Computed values

CAM-B3LYP predicts that CdHg5Te6 (cadmium mercury telluride) (space group P31m) (remark: doubtful: it includes the strain energy of another functional's geometry) has a ΔH_mix relative to HgTe (P63mc) and CdTe (P63mc) of 0.843 meV/atom.